1. orthorhombic ZnBa2As2 (#72): r2SCAN with independent particles and r2SCAN's gap, where absorption reaches 1 per μm (remark: by direct transitions alone, 0.20 eV above the indirect gap) photon energy at α = 1 × 10⁴ cm⁻¹ 1.16 eV